DFT results

Task: estimate the LDA result for Na2CdGe (F-43m, #216) (using the Na2CdPb cell parameters).
Answer: elastic stiffness constant C44 5.26 GPa, isotropic Poisson ratio (VRH) 0.362, polycrystalline longitudinal elastic wave velocity v_l 2.555 km/s, polycrystalline transverse sound velocity 1.188 km/s and θ_D^el 140.4 K

Q: What does PBE give for CaTi4S8 (R-3m) (+1% uniaxial strain along [11-20])?
A: The a-axis lattice constant is 6.866 Å, the c-axis lattice parameter is 20.34 Å, the density is 2.910 g cm⁻³, the mean distance to the closest neighbouring atom is 2.464 Å, the minimum distance from Ca to its nearest neighbors is 2.796 Å and the largest Ca–ligand distance in the first coordination shell is 2.798 Å.

Q: What does PBEsol give for Ge2Sb2SeTe4 (Cm, #8) ((010) in-plane biaxial strain of -4.5%)?
A: The largest Sb–ligand distance in the first coordination shell is 3.047 Å and the perpendicular strain ε_⊥ along the (010) normal is 0.947 %.

Task: estimate the SevenNet-l3i5 (machine-learned potential) result for B2 TiRu (uniaxially strained by +3% along [001], zero transverse strain).
Answer: E_strained − E_unstrained 13.73 meV/atom and uniaxial tensile stress (negative in compression) 9.700 GPa